DFT results

B on Ga's site next to Mn on Ga's site in wurtzite GaN in P63mc (charge +1, C1 symmetry, local vibrational mode: the 9th highest of 10, in a phonon gap) was studied in r²SCAN, where its share of the mode's kinetic energy (on an N 1.67 Å from the defect's B, the higher in share of 2 such) equals 0.35, its share of the mode's kinetic energy (on the defect's B) equals 0.19, its share of the mode's kinetic energy (on an N 1.67 Å from the defect's B, the lower in share of 2 such) equals 0.10, its share of the mode's kinetic energy (on an N 1.65 Å from the defect's B, the higher in share of 2 such) equals 0.09 and its share of the mode's kinetic energy (on an N 1.65 Å from the defect's B, the lower in share of 2 such) equals 0.06.

Within r²SCAN, a missing P atom paired with N incorporated on the P sublattice in zinc-blende GaP (charge +1, C1 symmetry, local vibrational mode: the 3rd highest of 3) is found to have a share of the mode's kinetic energy (on the defect's N) of 0.87 and an angle of the motion from a ⟨111⟩ direction (for the defect's N) of 2 degrees.

Within r²SCAN, C on As's site next to a vacancy of B in cubic BAs in F-43m (charge 0, C3v symmetry, local vibrational mode: the 4th highest of 5, in a phonon gap) (remark: another spin is lower in r2SCAN) is found to have a share of the mode's kinetic energy (on the defect's C) of 0.51, a share of the mode's kinetic energy (on a B 1.62 Å from the defect's C, the highest in share of 3 such) of 0.12, a share of the mode's kinetic energy (on a B 1.62 Å from the defect's C, the 2nd highest in share of 3 such) of 0.12, a share of the mode's kinetic energy (on a B 1.62 Å from the defect's C, the 3rd highest in share of 3 such) of 0.12 and an angle of the motion from a ⟨111⟩ direction (for the defect's C) of 1 degrees.

Within r²SCAN, a missing Se atom paired with O incorporated on the Se sublattice in 2H-WSe₂ in No. 194 (2H polytype, at the measured lattice, charge -1, Cs but nearly C3v symmetry, local vibrational mode: the 3rd highest of 3) is found to have a share of the mode's kinetic energy (on the defect's O) of 0.95, a share of the mode's kinetic energy (on a W 2.06 Å from the defect's O) of 0.03 and an angle of the motion from the c axis (for the defect's O) of 83 degrees.

Interstitial O paired with a substitutional Sb dopant in diamond-cubic Ge in No. 227 (at the measured lattice, charge +1, C1 symmetry, local vibrational mode: the 2nd highest of 2) was studied in r²SCAN, where its share of the mode's kinetic energy (on the defect's O) equals 0.57, its share of the mode's kinetic energy (on a Ge 1.77 Å from the defect's O) equals 0.21, its share of the mode's kinetic energy (on a Ge 1.78 Å from the defect's O) equals 0.21 and its angle of the motion from a ⟨110⟩ direction (for the defect's O) equals 15 degrees.

A missing In atom paired with O incorporated on the P sublattice in cubic InP in No. 216 (charge -2, C3v symmetry, local vibrational mode: the 2nd highest of 2, in a phonon gap) was studied in r²SCAN (remark: the cell may be too small), where its share of the mode's kinetic energy (on the defect's O) equals 0.82, its share of the mode's kinetic energy (on an In 2.19 Å from the defect's O, the highest in share of 3 such) equals 0.04, its share of the mode's kinetic energy (on an In 2.19 Å from the defect's O, the 2nd highest in share of 3 such) equals 0.04, its share of the mode's kinetic energy (on an In 2.19 Å from the defect's O, the 3rd highest in share of 3 such) equals 0.04 and its angle of the motion from a ⟨111⟩ direction (for the defect's O) equals 0 degrees.

P incorporated on the Ge sublattice paired with Al incorporated on the Ge sublattice in α-quartz GeO₂ in No. 152 (charge 0, C1 symmetry, local vibrational mode: the 12th highest of 12, in a phonon gap) was studied in r²SCAN (remark: may lie within the host's longitudinal optical band), where its share of the mode's kinetic energy (on an O 1.74 Å from the defect's Al) equals 0.13, its share of the mode's kinetic energy (on an O 1.50 Å from the defect's P) equals 0.13, its share of the mode's kinetic energy (on the defect's Al) equals 0.11, its share of the mode's kinetic energy (on an O 1.73 Å from the defect's Al, the higher in share of 2 such) equals 0.09, its share of the mode's kinetic energy (on an O 1.56 Å from the defect's P) equals 0.07 and its share of the mode's kinetic energy (on an O 1.73 Å from the defect's Al, the lower in share of 2 such) equals 0.04.